Calculated properties

Formula & Symmetry & Case & Method & Minimum surface energy among terminations of the (111) plane [J/m²] \\
\hline
RbAu & Pm-3m & face: (1 1 1) & r²SCAN+rVV10 & 0.20 \\